Computed values

1. Ga$_7$P$_2$Bi$_2$Sb$_3$ (#160), at 2 GPa: DFT-r2SCAN a 4.198 Å, cell parameter along the c axis 72.22 Å, crystal density 6.025 g cm⁻³, mean NN distance 2.517 Å, distance from antimony to the closest atom in its first coordination shell 2.590 Å, distance from antimony to the furthest atom in its first coordination sphere 2.639 Å
2. ZrW$_2$NbC$_4$ (#12), +1.6% equibiaxial strain in (001): DFT-r2SCAN a 10.60 Å, unit cell dimension b 3.199 Å, cell parameter along the c axis 5.475 Å, crystal density 10.88 g cm⁻³, mean NN distance 2.189 Å, distance from niobium to the closest atom in its first coordination shell 2.246 Å
3. Pr2SeH4 (R-3m): DFT-HSE06 net spin moment 0.57 μB/atom
4. ordered HgIn$_{0.5}$Al$_{0.5}$Cl$_2$ (#8): DD-r2SCANH calculated E$_g$ (direct) 1.988 eV
5. Sc$_8$Ru$_6$CoRh (#65), [010] axis strained uniaxially by +1.5%: PET-OMAD-S (machine-learned potential) V/N 15.8 Å³ per atom
6. MnFe2Pt2Ni5 (P4mm): optB88-vdW net spin moment 1.18 μB/atom
7. Ag$_3$VSe$_4$ (#44): DFT-PBEsol net spin moment 0.06 μB/atom
8. selenium(VI) oxide (#114): SOGGA11 calculated E$_g$ 2.94 eV
9. PdHgIn$_4$ (#74): BEEF-vdW (remark: doubtful: it includes the strain energy of another functional's geometry) relative energy E$_{rel}$ (reference: P4/mmm ordering) 2.336 meV per atom
10. MgAgP (#129): PET-OMat-S (machine-learned potential) Voigt–Reuss–Hill shear modulus 33.46 GPa, E$_{Hill}$ 87.80 GPa, C11 137.5 GPa, C12 29.32 GPa, C13 61.41 GPa, C33 123.8 GPa
11. BFN (#123), initial space group Cm: DFT-PBEsol ΔE$_f$ -2.64 eV per atom
12. C7H6N4Se (P-1): HSE06+D3 calculated E$_g$ (direct) 2.798 eV